Computed values

With harmonic transition-state theory on r²SCAN+rVV10//rev-vdW-DF2, we obtain for the reaction HCHO* → HCO* + H* on Ru(0001) precovered with 1.9 chd per nm² (1.59 nm² cell, chd: 1,3-cyclohexadiene) (remark: the same calculation in rev-vdW-DF2 missed its lab check on clean surfaces' barriers) a log10 of the forward rate constant in s⁻¹ (200 °C) of 13.0, a log10 of the forward rate constant in s⁻¹ (300 °C) of 13.1 and a log10 of the forward rate constant in s⁻¹ (400 °C) of 13.1.